First-principles data

| crystal | system | functional | remark | result |
|---|---|---|---|---|
| OH-terminated hexagonal La2O3(0001) at a coverage of 10.0 OH nm⁻² | reaction [C4H9S]* + HfCl4 → Cl* + [C4H9S]HfCl3 at a full inhibitor layer of butanethiol (bound by BuSH + OH* → C4H9S* + H2O; 5.8 per nm²), less one molecule per cell,, 1.20 nm² supercell, gas pressure 10 Pa | transition-state theory on HSE06-D3(BJ)//r2SCAN+rVV10 | not checked against measurements; from a constrained structure, not a true saddle; other bonds change too; the slab has a lower form; the surface has many forms, and lower ones may exist; the true top may be higher; with estimated vibrations | log10 of the net rate per site in s⁻¹, ignoring competing reactions (150 °C) -4.1; log10 of the net rate per site in s⁻¹, ignoring competing reactions (250 °C) -3.8; log10 of the net rate per site in s⁻¹, ignoring competing reactions (350 °C) -3.6 |
| bare C54-TiSi2(001) | reaction C4H10O3P* + H2 → BuPO3H2 + H* at a full inhibitor layer of butylphosphonic acid (bound by BuPO3H2 → PC4H10O3* + H*; 3.8 per nm²), 1.57 nm² cell | rev-vdW-DF2//r2SCAN+rVV10 | r2SCAN+rVV10 missed its lab check on layers' densities and losses; a higher saddle may lie on the way; the slab has a lower form | activation barrier (from the adsorbed state) 0.78 eV; transition-state energy (relative to the separated reactants) 0.76 eV |
| a-Si3N4 with an areal density of 4.3 per nm² for NH2 and 4.3 per nm² for NH | bis(acetylacetonato)dicarbonylruthenium adsorbed, A = 2.33 nm² per cell | ωB97M-V//r2SCAN+rVV10 | not checked against measurements; one patch of a glass that a learned potential made; the slab has a lower form | molecular adsorption energy (negative if bound) -1.18 eV |
| bare WC(0001), ending in W | reaction Ru(tmm)(CO)3 → Ru(tmm)(CO)2* + CO* (Ru(tmm)(CO)3 = tricarbonyl(trimethylenemethane)ruthenium) at a full inhibitor layer of (dimethylamino)trimethylsilane (bound by SiMe3(NMe2) → SiC4H12N* + CH3*; 1.1 per nm²), 0.88 nm² cell, gas at 10 Pa | transition-state theory on r2SCAN+rVV10 | not checked against measurements; with estimated vibrations | Arrhenius activation energy of the reaction from the adsorbed state (250 °C) 0.21 eV; log10 of the prefactor of the reaction from the adsorbed state in s⁻¹ (250 °C) 13.1; log10 of the rate constant of the reaction from the adsorbed state in s⁻¹ (250 °C) 11.0; log10 of the reverse rate constant in s⁻¹ (250 °C) 8.5; log10 of the forward rate per site in s⁻¹, ignoring the reverse reaction (250 °C) 4.2 |
| hydroxyl-covered wurtzite ZnO(0001) (bridging OH coverage 5.6 nm⁻²) | MoF6 adsorbed, A = 1.08 nm² per cell | transition-state theory on HSE06-D3(BJ)//r2SCAN+rVV10 | not checked against measurements; includes a rearrangement of the surface; the polar slab has an unscreened field | Arrhenius activation energy of molecular desorption (250 °C) 3.31 eV; log10 of the rate constant of molecular desorption in s⁻¹ (150 °C) -22.1; log10 of the rate constant of molecular desorption in s⁻¹ (250 °C) -14.5; log10 of the rate constant of molecular desorption in s⁻¹ (350 °C) -9.4; log10 of the rate constant of molecular desorption in s⁻¹ (450 °C) -5.7 |
| methylated amorphous SiO2 with 2.8 × 10¹⁴ Si-CH3/cm² and 1.4 × 10¹⁴ OH/cm² (SiOCH model) | reaction O-H* + Mn(EtCp)2 → O-Mn(EtCp)* + EtCpH (Mn(EtCp)2 = bis(ethylcyclopentadienyl)manganese), A = 1.45 nm² per cell | r2SCAN+rVV10 | not checked against measurements; one patch of a glass that a learned potential made; the slab may have a lower form | desorption energy of the gaseous product 0.89 eV |
| amorphous MoO3 with 4.1 OH per nm² (a model of molybdenum's native oxide), carrying the product of Ru(PhEt)(Et-chd) → Ru(PhEt)* + Et-chd | reaction Ru(PhEt)* + H2 → RuH(PhEt)* + H* (with that H on an atom that held the fragment), A = 1.46 nm² per cell | HSE06-D3(BJ)//r2SCAN+rVV10 | not checked against measurements; a lower path may exist; from a constrained structure, not a true saddle; one patch of a glass that a learned potential made; the precursor's own reaction is doubtful | transition-state energy (relative to the separated reactants) 0.30 eV |
| bare W(110) | reaction SiH(NMe2)3 → SiH(NMe2)2* + NMe2* (SiH(NMe2)3 = tris(dimethylamino)silane) at a full inhibitor layer of butanethiol (bound by BuSH → C4H9S* + ½ H2; 6.1 per nm²), 1.48 nm² cell, gas at 10 Pa | transition-state theory on optB88-vdW//r2SCAN+rVV10 | not checked against measurements; from a constrained structure, not a true saddle; with estimated vibrations | log10 of the rate constant of the reaction from the adsorbed state in s⁻¹ (250 °C) -84.8 |
| clean (100) surface of TiN | reaction Si2Cl6 → Si(SiCl3)Cl2* + Cl*, 1.16 nm² supercell, gas pressure 10 Pa | transition-state theory on r2SCAN+rVV10 | this method missed its lab check on sticking probabilities; a lower path may exist; an unconfirmed saddle; the adsorbed molecule has a nearly broken bond; with estimated vibrations | log10 of the prefactor of the reaction from the adsorbed state in s⁻¹ (250 °C) 12.3 |
| clean Cu(111) surface | reaction [C4H11O3Si]* + HfCp(NMe2)3 → NMe2* + [C4H11O3Si]Hf(C5H5)(NMe2)2* (HfCp(NMe2)3 = (cyclopentadienyl)tris(dimethylamido)hafnium) at a full inhibitor layer of butyltrihydroxysilane (bound by Si(nBu)(OH)3 → SiC4H11O3* + ½ H2; 5.4 per nm²), A = 1.48 nm² per cell | rev-vdW-DF2//r2SCAN+rVV10 | not checked against measurements; a surface atom is drawn up, over an unknown barrier; an inhibitor lifts off the surface, over an unknown barrier; from a constrained structure, not a true saddle; the reference layer relaxed to a lower form | transition-state energy (relative to the separated reactants) 3.60 eV; activation barrier (from the adsorbed state) 4.08 eV |
| amorphous Al2O3 with 7.2 OH per nm², carrying the product of O-H* + MoOF4 → O-MoOF3* + HF | H2 adsorbed, 1.11 nm² cell, gas at 10 Pa | transition-state theory on optB88-vdW//r2SCAN+rVV10 | not checked against measurements; one patch of a glass that a learned potential made; the slab has a lower form | log10 of the equilibrium fractional coverage by the intact molecule, ignoring reactions (250 °C) -7.9 |
| clean Ru(0001) surface | full inhibitor layer of (tert-butyl)(dimethylamino)dimethylsilane (bound by SiMe2(tBu)(NMe2) → SiC8H20N* + ½ H2), 1.57 nm² supercell, coverage of 1.9 molecules/nm² | r2SCAN+rVV10 | - | mean length of the C-Ru bonds to the surface 2.25 Å; mean length of the N-Ru bonds to the surface 2.37 Å; mean Bader charge of a molecule's largest adsorbed fragment -0.38 e; change in the cell's dipole moment from the uninhibited surface (positive if its positive end points outward) 1.79 e Å |
| hydroxylated (-111) surface of monoclinic HfO2 with terminal and bridging OH coverages of 2.3 and 2.3 nm⁻², respectively | reaction O-H* + MoCl5 → O-MoCl4* + HCl (with that O pulled off the surface), 1.31 nm² supercell, gas pressure 10 Pa | transition-state theory on r2SCAN+rVV10 | this method missed its lab check on sticking probabilities; a lower path may exist; other bonds change too; with estimated vibrations | log10 of the reverse rate constant in s⁻¹ (250 °C) -0.7; log10 of the reaction probability per collision (250 °C) 0.0 |
| clean Mo(110) surface | reaction 2 SiC4H11O3* → Si2C4H13O6* + C4H9* at a full inhibitor layer of butyltrihydroxysilane (bound by Si(nBu)(OH)3 → SiC4H11O3* + ½ H2; 5.2 per nm²), A = 1.54 nm² per cell | transition-state theory on rev-vdW-DF2//r2SCAN+rVV10 | r2SCAN+rVV10 missed its lab check on layers' densities and losses; from a constrained structure, not a true saddle; other bonds change too; the product can fall back, so it assumes a further step that takes 1 s; the products may lie far above their lowest places; with estimated vibrations | log10 of the net rate per site in s⁻¹, ignoring competing reactions (150 °C) -23.9; log10 of the net rate per site in s⁻¹, ignoring competing reactions (250 °C) -19.4; log10 of the net rate per site in s⁻¹, ignoring competing reactions (350 °C) -16.3; log10 of the net rate per site in s⁻¹, ignoring competing reactions (450 °C) -14.0 |
| 4H-SiC(0001) surface with each outermost Si atom capped by a single H | reaction Si-H* + MoF6 → Si-MoF5* + HF, A = 0.98 nm² per cell | HSE06-D3(BJ)//r2SCAN+rVV10 | r2SCAN+rVV10 missed its lab check on barriers; an electron probably moves on adsorption; its electronic state is in doubt; on the hexagonally stacked one of this polytype's two terraces | activation barrier (from the adsorbed state) 2.20 eV |
| disordered RuO2/Ru(0001) with 3.8 OH nm⁻², a stand-in for ruthenium's native oxide | reaction O-[C3H9Si]* + Ru(EtCp)2 → O-Ru(EtCp)* + [C3H9Si]EtCp (Ru(EtCp)2 = bis(ethylcyclopentadienyl)ruthenium) at a full inhibitor layer of (dimethylamino)trimethylsilane (bound by SiMe3(NMe2) + H* → SiC3H9* + C2H7N; 2.5 per nm²), 1.57 nm² supercell, gas pressure 10 Pa | transition-state theory on rev-vdW-DF2//r2SCAN+rVV10 | not checked against measurements; from a constrained structure, not a true saddle; its electronic state is in doubt; one patch of a glass that a learned potential made; the final products' energy is unknown; with estimated vibrations | log10 of the net rate per site in s⁻¹, ignoring competing reactions (150 °C) -46.8; log10 of the net rate per site in s⁻¹, ignoring competing reactions (250 °C) -38.0; log10 of the net rate per site in s⁻¹, ignoring competing reactions (350 °C) -32.0 |